formula	system	method	remark	result
reaction Ru(C6H6)(chd)* → Ru(C6H6)* + chd* on Ru(0001) precovered with 5.0 O per nm²	1.59 nm² cell, chd: 1,3-cyclohexadiene	harmonic transition-state theory on optB88-vdW//rev-vdW-DF2	the same calculation in rev-vdW-DF2 missed its lab check on clean surfaces' barriers; the path may rise further; any barrier to entering the layer is left out; only an estimate, as no saddle converged; may be too fast, as any rise to the separated fragments isn't counted	log10 of the reactive uptake coefficient at 300 °C, excluding site blocking by the layer -1.6
aqueous conversion of C10H16N2O8 (singlet, protonated at amine N ×2 and carboxyl O ×2) to C10H16N2O8 (singlet, closed by a hydrogen bond from an acidic OH to another of its oxygens, protonated at amine N ×2 and carboxyl O ×2)	ligand, in any protonation state: ethylenediaminetetraacetate	PBE0-D3(BJ)/SMD//B3LYP-D4 with no outer waters	not checked against measurements	ΔG°(25 °C) -7.3 kJ/mol